Calculated properties

## CoCu₇ [P2/m, No. 10]
r2SCAN+rVV10 results
density of states within about 0.4 eV of the Fermi level: 0.405 states/eV per atom
spin polarisation near the Fermi level: -30.56 %
largest spin moment on one atom: 1.851 μB

## Hf3SSeTe4 [P3m1], neutral Te vacancy (site 3 of 4), 36-atom cell
rev-vdW-DF2 results
density of states within about 0.4 eV of the Fermi level: 0.308 states/eV per atom

## SnGeSi₄ [P3̄m1, No. 164], point defect In_{Sn}, 1-in-6 replacement
LDA results
density of states within about 0.4 eV of the Fermi level: 0.109 states/eV per atom

## ordered Zr₂.₅Ti₀.₅Zn₂ [P4/mmm, No. 123], neutral point defect V_{Zn} (site 1 of 2), 40 atoms/cell
r2SCAN results
density of states within about 0.4 eV of the Fermi level: 0.846 states/eV per atom

## Ru₃Ir₈ [C2/m, No. 12]
HISS results
density of states within about 0.4 eV of the Fermi level: 0.653 states/eV per atom

## Zr₄FeNi [I422, No. 97], point defect Co_{Ni}, 1-in-4 replacement
HSE06 results
density of states within about 0.4 eV of the Fermi level: 0.674 states/eV per atom

## Fe₅Co₃Ni₂ [C2/m, No. 12]
SCAN+rVV10 results
density of states within about 0.4 eV of the Fermi level: 0.687 states/eV per atom
spin polarisation near the Fermi level: -59.61 %
largest spin moment on one atom: 3.030 μB

## A15 Ta₃Au, point defect In_{Au}, 1-in-8 replacement
HSE06 results
density of states within about 0.4 eV of the Fermi level: 0.823 states/eV per atom

## TiAu₂ [I4/mmm, No. 139], point defect Mg_{Au}, doped with 25% magnesium
HSE06 results
remark: doubtful: the cells may differ in a second way, such as a distortion that only some of them made, so their differences needn't come from the stated change
density of states within about 0.4 eV of the Fermi level: 0.290 states/eV per atom
spin polarisation near the Fermi level: 28.36 %
net spin moment of the cell: 2.131 μB
largest spin moment on one atom: 1.255 μB

## Co₅CuAl₆ [Cmmm, No. 65], neutral point defect V_{Co} (site 2 of 3), 36 atoms/cell
HSE06 results
density of states within about 0.4 eV of the Fermi level: 0.235 states/eV per atom
spin polarisation near the Fermi level: 5.08 %
net spin moment of the cell: 12.31 μB
largest spin moment on one atom: 1.271 μB

## Nb₄Sn₃ [I4/mmm, No. 139], neutral point defect V_{Sn} (14-fold site), 35 atoms/cell
r2SCAN results
density of states within about 0.4 eV of the Fermi level: 0.596 states/eV per atom

## Pd₂Zn₃ [R3̄m, No. 166], point defect Ga_{Zn} (next to 6 Pd and 8 Zn), 1-in-21 replacement
HSE06 results
density of states within about 0.4 eV of the Fermi level: 0.182 states/eV per atom